DFT results

anisotropic Eliashberg theory in PBEsol predicts that HfBeSi (#194) has a superconducting temperature by anisotropic Eliashberg theory of 0.0 K.